Simulation summary

Formula & Symmetry & Method & Result \\
\hline
Li5AgH4At2 & C222 & optB86b-vdW & volume 15.7 Å³ per atom \\
Mg2YIr2 & I4/mmm & HSE06 & lowest optical phonon at the zone centre (negative if imaginary) 68.72 cm⁻¹ \\